r2SCAN+U run on GaVO2 (space group C2/m) finished: DOS at the Fermi level = 0.055 per eV per atom
r2SCAN+rVV10 run on Tl3Se2S (space group Immm) finished: DOS at the Fermi level = 0.38 per eV per atom
r²SCAN run on Zr6C3O2N (space group C2/m, No. 12) finished: DOS at the Fermi level = 0.26 per eV per atom
r²SCAN run on ZrNb5C4 (space group C2/m, No. 12) finished: DOS at the Fermi level = 0.40 per eV per atom
r2SCAN+rVV10 run on BaPdP2 (space group Amm2, No. 38) finished: DOS at the Fermi level = 0.50 per eV per atom
r²SCAN run on Ba2Mg3Ga2 (space group C2/m) finished: DOS at the Fermi level = 0.46 per eV per atom
r²SCAN run on Ta6MoOs (space group I4/mmm, No. 139) finished: DOS at the Fermi level = 0.57 per eV per atom
r²SCAN run on LaCu3 (space group Pmmn, No. 59) finished: DOS at the Fermi level = 0.60 per eV per atom
r²SCAN run on TaNb2Se4 (space group C2/m, No. 12) finished: DOS at the Fermi level = 0.32 per eV per atom
r²SCAN run on AcFePH (space group P4/nmm) finished: DOS at the Fermi level = 0.10 per eV per atom
r2SCAN+rVV10 run on HgCd4Po5 (space group R3m, No. 160) finished: DOS at the Fermi level = 0.005 per eV per atom
r2SCAN+rVV10 run on LaBiSb (space group Cmcm, No. 63) finished: DOS at the Fermi level = 0.44 per eV per atom
r²SCAN run on Sr2AgGa7 (space group P-4m2, No. 115) finished: DOS at the Fermi level = 0.26 per eV per atom
r²SCAN run on Mg3CuIn (space group C2/m, No. 12) finished: DOS at the Fermi level = 0.31 per eV per atom
r²SCAN run on Mn5Ga (space group Cmmm, No. 65) finished: DOS at the Fermi level = 0.51 per eV per atom
r²SCAN run on Y2PtGa (space group P4/mmm, No. 123) finished: DOS at the Fermi level = 0.46 per eV per atom